Simulation summary

Task: estimate the G0W0@r2SCAN result for Sc2CuGa8 in P4/mmm (start: r²SCAN).
Answer: G0W0 electron lifetime at 2 eV 12.1 fs, hot-electron inelastic mean free path at 2 eV calculated with G0W0 4.8 nm, inelastic lifetime τ of 2 eV holes in the G0W0 approximation 13.4 fs, G0W0 hole inelastic mean free path at 2 eV 9.5 nm and hot-electron inelastic mean free path at 5 eV calculated with G0W0 1.1 nm

Task: estimate the G0W0@r2SCAN result for orthorhombic BiIn₂Ba in No. 63.
Answer: G0W0 electron lifetime at 2 eV 10.2 fs, hot-electron inelastic mean free path at 2 eV calculated with G0W0 5.6 nm, hot-electron inelastic mean free path at 5 eV calculated with G0W0 1.1 nm, inelastic lifetime τ of 2 eV holes in the G0W0 approximation 5.5 fs and G0W0 hole inelastic mean free path at 2 eV 2.3 nm